Calculated properties

r2SCAN meta-GGA gives TaTiAlO$_{6}$ in P321, trigonal a formation energy from the elements of -3.26 eV per atom.